At the HSE level, MgLu₂BaO₅ [Cmcm] (no spin) shows a V/N of 13.9 Å³/atom.
According to r2SCAN0, Li2SiF6 [P-31m] has a calculated minimum direct band gap of 12.96 eV, a calculated density of 3.26 g/cm3 and a formation energy with respect to competing phases of 28 meV atom⁻¹. When Li2SiF6 (hexagonal, P321) is measured, the density is 2.8 g/cm³.
According to r2SCAN+rVV10, chromium trioxide [Ama2] has a magnetization M of 0.00 μB per atom.
According to r2SCAN+rVV10, AgK₂BS₃ [P1̄] has a formation energy with respect to competing phases of 28 meV atom⁻¹.
At the r²SCAN level, VFeO₃ [Pnma] shows a magnetization M of 0.00 μB per atom. Experiment gives VFeO3 (phase not stated) a saturation moment per atom of 0.03 μB (4.2 K, at 11 kG, weak net moment, vibrating coil magnetometer).
At the HSE level, BiHgK [P6₃/mmc] shows an enthalpy of formation of -0.36 eV atom⁻¹.
According to r2SCAN+U+rVV10, CoBr₂·2H₂O [C2/m] has a site magnetic moment (max.) of 2.56 μB, a magnetic polarization J of 0.00 T and a lowest energy among non-FM spin configurations, referenced to FM of -2 meV per magnetic atom.
According to r²SCAN, NbCuO₃ [R3c] has a calculated density of 6.12 g/cm3, a formation energy with respect to competing phases of 76 meV atom⁻¹ and a crystal binding energy relative to isolated atoms of 5.87 eV atom⁻¹.
At the r²SCAN level, MgRbIBr₂ [P4/mbm] shows an enthalpy of formation of -1.68 eV atom⁻¹.
According to DD-r2SCANH with spin-orbit coupling, CuLuSe₂ [P3m1] has a DD-r²SCANH E_g(min. direct) − E_g(fundamental) of 0.38 eV.
According to HSE, HfZnAc₂O₆ [I4/m] has a calculated bandgap of 4.90 eV.
At the r²SCAN level, Fe₄Mn₈Y [Cm] shows a calculated density of 6.72 g/cm3, a formation energy with respect to competing phases of 58 meV atom⁻¹, a crystal binding energy relative to isolated atoms of 3.71 eV atom⁻¹ and a N(E_F) of 0.72 per eV per atom.